First-principles data

D022 vanadium trialuminide, Ru at the Al position (Ru(Al)) (site 2 of 2), 1/27 substitution; r2SCAN meta-GGA; energy of substitution 0.74 eV
BiHf₂NaO₆ (Imm2), neutral O monovacancy (V(O)) (site 1 of 3), supercell size: 30 atoms; HSE12; calculated largest eigenvalue gap in the neighborhood of the Fermi level 1.909 eV; calculated HOMO-LUMO energy gap ΔE_HL 0.195 eV
CaCdK₂Sb₂ (P4̄m2), Bi at the Cd position (Bi(Cd)), 1/4 substitution; r2SCAN meta-GGA; energy of substitution 1.44 eV
wolframite-type scandium orthotantalate; r2SCAN meta-GGA; optical transition energy (median) 8.189 eV
AgPd₃(111) surface (Pm3̄m), film 11.3 angstroms in thickness; DFT (PBEsol); surface energy 1.49 J m-2
CrN₅Ti₂Zr₂(110) surface (I4/mmm), film 6.6 angstroms in thickness; BLYP; electronic density of states near the Fermi level (within about 0.2 eV) 0.337 states/eV per atom; near-E_F spin polarization -2.19 %; largest single-site spin moment (m_max) 3.210 μ_B
TaMoSe4 (Pmma), sheet, 2 layers; r2SCAN+D3(BJ); electronic density of states near the Fermi level (within about 0.2 eV) 0.530 states/eV per atom
Ca₂SrZn₂ (P4/mbm), Cd at the Zn position (Cd(Zn)), 1/12 substitution; DFT (PBEsol); electronic density of states near the Fermi level (within about 0.4 eV) 0.806 states/eV per atom
AgInMgSSe₂ (Cm); PET-OMat-S (machine-learned potential); cell volume per atom 27.0 Å³ per atom
FeIr₂Pd (R3m); HSE06 hybrid DFT; electronic density of states near the Fermi level (within about 0.2 eV) 0.791 states/eV per atom; near-E_F spin polarization 0.69 %; largest single-site spin moment (m_max) 3.288 μ_B
YRh2As2 (P4/nmm), neutral Rh vacancy (5-fold site), 30-atom cell; HSEsol; electronic density of states near the Fermi level (within about 0.4 eV) 0.382 states/eV per atom
NbNi₈, thin (100)-oriented layer, t_film ≈ 11 Å, surface ∥ parent {110}_cubic, outermost Ni → Co; HSE06 hybrid DFT; electronic density of states near the Fermi level (within about 0.2 eV) 0.274 states/eV per atom; near-E_F spin polarization -0.70 %; largest single-site spin moment (m_max) 2.297 μ_B